Calculated properties

compound & system & method & remark & Ru–C distance in the transition state, breaking bond [angstrom] & absolute value of the transition-state imaginary frequency, frozen slab [cm^-1] & net Bader charge of the adsorbate at the transition state [e] & zero-point energy contribution to the forward activation barrier [eV] \\
\hline
reaction Ru(cymene)(chd)* → Ru(chd)* + cymene* on Ru(0001) precovered with 3.8 NH per nm² & 1.59 nm² cell, chd: 1,3-cyclohexadiene, cymene: p-cymene & rev-vdW-DF2 & DFT didn't follow the whole path; the saddle is mainly another motion than the bond's breaking & 2.24 & 49 & -0.52 & -0.21 \\